Computed values

Hf3ZrAl2 (Fmm2)
functional: r²SCAN
calculated band gap: 0.00 eV